{"formula": "gas-phase dissociation SrCp2 → SrCp + Cp", "xc": "PBE0-D3(BJ)//ωB97X-D3(BJ)", "remark": "not checked against measurements", "0 K bond dissociation energy [eV]": 3.71}
{"formula": "the gas-phase dissociation HfCl3(NCO) → HfCl3 + NCO", "xc": "B2GP-PLYP-D3(BJ)//ωB97X-D3(BJ)", "remark": "not checked against measurements", "0 K bond dissociation energy [eV]": 5.62}
{"formula": "gas-phase dissociation CuCp(NCMe) → Cu(NCMe) + Cp", "case": "NCMe: acetonitrile", "xc": "PBE0-D3(BJ)//ωB97X-D3(BJ)", "remark": "not checked against measurements", "0 K bond dissociation energy [eV]": 3.33}
{"formula": "the gas-phase dissociation Sn(nBu)Cl3 → Sn(nBu)Cl2 + Cl", "xc": "B2GP-PLYP-D3(BJ)//ωB97X-D3(BJ)", "remark": "not checked against measurements", "0 K bond dissociation energy [eV]": 3.73}
{"formula": "the gas-phase dissociation GaCl2(OH2) → GaCl2 + H2O", "xc": "B2GP-PLYP-D3(BJ)//ωB97X-D3(BJ)", "remark": "not checked against measurements", "0 K bond dissociation energy [eV]": 0.57}
{"formula": "gas-phase dissociation Sb(OEt)3 → Sb(OEt)2 + OEt", "xc": "PBE0-D3(BJ)//ωB97X-D3(BJ)", "remark": "not checked against measurements; a structure keeps a stray imaginary mode", "0 K bond dissociation energy [eV]": 3.04}
{"formula": "gas-phase dissociation Mo(NtBu)(NH2) → Mo(NH2) + NtBu", "xc": "B2GP-PLYP-D3(BJ)//ωB97X-D3(BJ)", "remark": "not checked against measurements; a structure keeps a stray imaginary mode", "0 K bond dissociation energy [eV]": 5.02}
{"formula": "gas-phase dissociation cyclopentanone → C5H7O (SMILES O=C1[CH]CCC1) + H", "xc": "B2GP-PLYP-D3(BJ)//ωB97X-D3(BJ)", "remark": "not checked against measurements", "0 K bond dissociation energy [eV]": 3.83}
{"formula": "gas-phase dissociation TeCl(NMe2) → TeCl + NMe2", "xc": "B2GP-PLYP-D3(BJ)//ωB97X-D3(BJ)", "remark": "not checked against measurements", "0 K bond dissociation energy [eV]": 2.01}
{"formula": "removal of one hydrogen atom from an isolated CF₃CH₂CF₃ molecule to leave CF₃CHCF₃", "case": "parent molecule: 1,1,1,3,3,3-hexafluoropropane", "xc": "B2GP-PLYP-D3(BJ)//ωB97X-D3(BJ)", "remark": "not checked against measurements", "0 K bond dissociation energy [eV]": 4.40}
{"formula": "gas-phase dissociation BMe(OMe)2 → BMe(OMe) + OCH3", "xc": "B2GP-PLYP-D3(BJ)//ωB97X-D3(BJ)", "remark": "not checked against measurements", "0 K bond dissociation energy [eV]": 5.69}
{"formula": "the gas-phase dissociation NbH5 → NbH4 + H", "xc": "B2GP-PLYP-D3(BJ)//ωB97X-D3(BJ)", "remark": "not checked against measurements", "0 K bond dissociation energy [eV]": 2.30}